Formula & System & Method & Remark & Result \\
\hline
bare Ge(100), with buckled dimers (p(2×2)) & reaction ZrCl4 → ZrCl3* + Cl* (dissociative adsorption), 1.28 nm² cell & rev-vdW-DF2//r2SCAN+rVV10 & r2SCAN+rVV10 missed its lab check on barriers & activation barrier (from the adsorbed state) 0.21 eV; transition-state energy (relative to the separated reactants) -0.69 eV; reverse barrier 0.02 eV \\
(101) surface of α-cristobalite SiO$_2$ with 4.9 Q³ silanols per nm² & reaction O-InMe2* + tBuOH → O-InMe(OtBu)* + CH4 (co-reactant's ligand exchange; following O-H* + InMe3 → O-InMe2* + CH4; the grafted In is bonded to one O and one OH of the surface), 1.63 nm² supercell & HSE06-D3(BJ)//r2SCAN+rVV10 with a ωB97M-V cluster correction & r2SCAN+rVV10 missed its lab check on barriers & activation barrier (from the adsorbed state) 1.36 eV; transition-state energy (relative to the separated reactants) 0.33 eV; reverse barrier (from the adsorbed products) 1.56 eV \\
β-Si3N4(0001) with 6.0 NH2 and 6.0 NH per nm² & reaction N-H* + Ga(NMe2)3 → N-Ga(NMe2)2* + HNMe2 (first ligand exchange), 1.50 nm² cell & r2SCAN+rVV10 & this method missed its lab check on barriers & activation barrier (from the adsorbed state) 0.60 eV; transition-state energy (relative to the separated reactants) -0.63 eV; reverse barrier (from the adsorbed products) 1.04 eV; overall barrier (largest rise from any state to a later one, desorption included) 1.25 eV \\